First-principles data

AlN, yttrium dopant on an aluminum site paired with a carbon dopant on a nitrogen site, minimum-energy configuration at every charge state
functional: hybrid DFT (HSE06)
remark: a doubtful electronic state; its two charges lie on unlike sites or axes; not checked against measurements
transition level above the valence band top at a hydrostatic volume change of -1.5% (+3/0): 0.639 eV
transition level above the valence band top at a hydrostatic volume change of +1.5% (+3/0): 0.683 eV
transition level above the valence band top at -2% biaxial strain in the (001) plane (+3/0): 0.784 eV
transition level above the valence band top at +2% biaxial strain in the (001) plane (+3/0): 0.550 eV
transition level above the valence band top at -1% strain under uniaxial stress along [100] in the most favourable orientation (+3/0): 0.704 eV
transition level above the valence band top at +1% strain under uniaxial stress along [100] in the most favourable orientation (+3/0): 0.651 eV

Q³ α-cristobalite SiO<sub>2</sub>(101) surface (4.9 SiOH nm⁻²), band of the bend of OH bonded to Si (mixed with the Si-O stretch of OH bonded to Si; one mode per cell) at the reacting site after the step O-HfBr3* + H2S → O-HfBr2(SH)* + HBr (earlier: HfBr4 binds at O-H and loses Br as HBr), cell area 1.6 nm²
functional: rev-vdW-DF2
remark: such values missed their lab check in r2SCAN+rVV10; the product may have lower forms
harmonic wavenumber: 1001 cm-1

Rh(hfac)(CO)2 adsorbed on Rh(111) precovered with 7.6 H per nm², 1.57 nm² cell, hfac: hexafluoroacetylacetonate
functional: r2SCAN+rVV10//rev-vdW-DF2
remark: the same calculation in rev-vdW-DF2 missed its lab check on clean surfaces; the slab's lower magnetic state isn't used
adsorption energy (negative if bound): -3.89 eV
change in adsorption energy from the clean surface (positive if weaker): 0.36 eV

clean GaN(000-1)-(2×2) with Ga adatoms, reaction NH2N(CH3)2(g) → NH2* + N(CH3)2* (dissociative adsorption; NH2 goes to the N rest atom and N(CH3)2 to the Ga adatom) at an adatom and the nearest rest atom (bare Ga and bare N), 1.05 nm² surface cell
functional: RPBE//r2SCAN+rVV10
remark: not checked against measurements
adsorption energy before reaction (negative if bound): -1.05 eV
reaction energy (from the separated reactants to the product): -1.74 eV

a shorted capacitor of polar (Pca21) ZrO2 (001) between W(110) electrodes, 8 cation planes thick, bcc W strained to fit the film, abrupt single-domain model, polarization counted from cubic fluorite, with 1/2 O removed and 1/2 F added for each outermost cation at its top interface, polarized toward the top interface, at the interface that the polarization points toward
functional: r2SCAN+rVV10
remark: not checked against measurements
greatest height of the film's O beyond its outermost cations: 0.82 Å

hydroxylated monoclinic HfO2(-111), with 2.3 terminal OH and 2.3 bridging OH per nm², surface O atom (bonded to 3 Hf, and to Si of the adsorbate; 1.4 Å below the adsorbate-free surface's top heavy atom) beside the adsorbed product of the step O-SiH2(NEt2)* + H2O → O-SiH2(OH)* + HNEt2 (earlier: SiH2(NEt2)2 binds at O-H and loses NEt2 as HNEt2), coverage 0.76 per nm²
functional: PBEsol ΔSCF on r2SCAN+rVV10 geometries
remark: its lab check passed, but had no case like this; the product may have lower forms
core-level O 1s binding energy (from the vacuum level of the adsorbate-free surface, calibrated to one measured line): 535.81 eV
core-level O 1s binding-energy shift (relative to the substrate's own line): 0.46 eV

GaAs, molybdenum interstitial, lowest-energy state along the hop path
functional: hybrid DFT (HSE06)
remark: the same calculation in r2SCAN missed its lab check
lowest principal value of the elastic dipole (positive if it expands the crystal) (charge +2, Fermi level at the valence band top): 4.6 eV
middle principal value of the elastic dipole (positive if it expands the crystal) (charge +2, Fermi level at the valence band top): 6.1 eV
highest principal value of the elastic dipole (positive if it expands the crystal) (charge +2, Fermi level at the valence band top): 6.1 eV

HF-exposed β-Si<sub>3</sub>N<sub>4</sub>(10-10) with 4.5 NH<sub>2</sub>/nm² and 4.5 NH/nm², after 3.0 HF/nm² had adsorbed, 1.32 nm² surface cell
functional: r2SCAN+rVV10
mean Bader charge (added F bonded to 1 Si): -0.89 e
mean F-Si bond length (added F bonded to 1 Si): 1.613 Å

monoclinic Ga<sub>2</sub>O<sub>3</sub>, cadmium dopant on a gallium site, at the Ga site with 6 O neighbors (average distance 2.00 Å), spin moment 2 μB in the +1 charge state and 1 μB in the 0 charge state
functional: hybrid DFT (HSE06)
remark: such values missed their lab check
relaxation energy (charge +1, from the geometry of charge 0): 0.66 eV
Huang Rhys factor (charge +1, from the geometry of charge 0): 14
effective phonon energy (charge +1, along the +1/0 configuration coordinate): 33 meV
relaxation energy (charge 0, from the geometry of charge +1): 0.74 eV
Huang Rhys factor (charge 0, from the geometry of charge +1): 15
effective phonon energy (charge 0, along the +1/0 configuration coordinate): 38 meV

gas-phase reaction TaF5(PH3) → TaF5 + PH3
functional: a collision-limit estimate on PBE0-D3(BJ)
remark: not checked against measurements
log10 of an upper bound on the high-pressure rate constant in s⁻¹ (200 °C): 10.7
log10 of an upper bound on the high-pressure rate constant in s⁻¹ (300 °C): 11.7
log10 of an upper bound on the high-pressure rate constant in s⁻¹ (400 °C): 12.4

ligand-exchange intermediate for TaH<sub>2</sub>F<sub>3</sub>(g) + BH<sub>3</sub>(g) → TaH<sub>3</sub>F<sub>2</sub>(g) + BH<sub>2</sub>F(g), in the singlet state, with the new bonds and those yet to be cleaved
functional: ωB97X-D3(BJ)
Ta-F distance (bond that the reaction breaks): 2.24 Å
Ta-F Mayer bond order (bond that the reaction breaks): 0.31
B-H distance (bond that the reaction breaks): 1.29 Å
B-H Mayer bond order (bond that the reaction breaks): 0.61
Ta-H distance (bond that the reaction forms): 2.01 Å
Ta-H Mayer bond order (bond that the reaction forms): 0.35

CdTe, silver interstitial, under the most favourable growth conditions for the dopant, Δμ_Ag = 0 eV relative to the elemental phase
functional: r2SCAN+rVV10 with HSE06 band edges
remark: a lower state may be missing; not checked against measurements
formation energy with Fermi level at valence band top (charge +1): -0.10 eV
formation energy with Fermi level in mid gap: 0.69 eV

a-In–Ga–Zn–O with cation ratio In:Ga:Zn = 1:3:6, O atom (bonded to 1 Ga and 2 Zn; 2.85 Å from the defect) (the lower in coupling of 2 such) at interstitial H (charge -1; as H on metal; nearest metals Zn at 1.6 Å, Zn at 1.9 Å, Zn at 2.7 Å, Ga at 2.9 Å and Zn at 3.3 Å)
functional: LAK on r2SCAN geometries
remark: such values missed their lab check; a learned potential made the glass; usually not the lowest form at this charge; includes a lasting rearrangement of the glass; the sign means little, as η is near 1
quadrupole coupling C_Q of ¹⁷O: -3.96 MHz

gaseous NClBr, name: bromochloronitrogen
functional: binary-encounter-Bethe (BEB) theory on G0W0 levels//ωB97X-D3(BJ)
remark: not checked against measurements
electron energy at the peak of the ionization cross section: 70 eV

OH-terminated monoclinic ZrO<sub>2</sub>(-111) (4.5 bridging OH nm⁻²), band of the O-H stretch of hydrogen-bonded OH bonded to two Zr (one mode per cell) at the reacting site before the step O-H* + O-HfCl3* → (O)2HfCl2* + HCl (earlier: HfCl4 binds at O-H and loses Cl as HCl), cell area 1.3 nm²
functional: r2SCAN+rVV10
remark: such values missed their lab check in r2SCAN+rVV10; rough for a hydrogen-bonded group
anharmonic wavenumber (Morse estimate): 3422 cm-1

bare NiAl(110) surface, ordered monolayer of the phosphonic acid C6H7O3P (R-PO(OH)2 → RPO3H* + ½ H2, R = phenyl), packing density 4.33 molecules/nm², 2 per supercell
functional: rev-vdW-DF2
remark: this kind of calculation missed its lab check; such tilts were far too large
mean tilt of the tails from the surface normal: 32 degrees